{"compound": "O vacancy with 2 added H near the interface of Al₂O₃ on As-terminated In₀.₅Ga₀.₅As(001)", "system": "1.0 Å into the amorphous Al2O3 from interface 1, the upper As-terminated (001) face of In0.5Ga0.5As against Al2O3", "method": "HISS", "remark": "one site in one model; one charge is only metastable; the passivant doesn't stay bonded at the defect; includes a wider rearrangement of the stack; the same calculation in HSE06 missed its lab check", "defect transition level (+2/0) above EV of In₀.₅Ga₀.₅As [eV]": -0.79}